First-principles data

[HSE06 on r²SCAN geometries] amorphous InGaZnO4, In atom (neighbours O at 2.09, 2.12, 2.19, 2.20 and 2.20 Å; nearest metal Ga at 2.92 Å; 6.23 Å from the defect) at an O vacancy holding one H (charge 0; as H on metal; the missing O was bonded to 1 In, 1 Ga and 1 Zn; nearest metals Ga at 1.8 Å, Zn at 2.1 Å, In at 2.5 Å, Zn at 2.7 Å and Zn at 3.2 Å) (remark: not checked against measurements; a learned potential made the glass; it may ionize in a larger cell; this method's Ga and In couplings were 30 to 70% too small in two measured radicals; the isotropic part lacks core polarization; this form is never the stable one in HSE06): isotropic hyperfine parameter a for In-115 = 84.0 MHz, ¹¹⁵In HFCC (smallest-magnitude principal component) = 83.0 MHz, principal hyperfine parameter Aii of ¹¹⁵In (second largest in magnitude) = 83.0 MHz, ¹¹⁵In HFCC (largest-magnitude principal component) = 85.0 MHz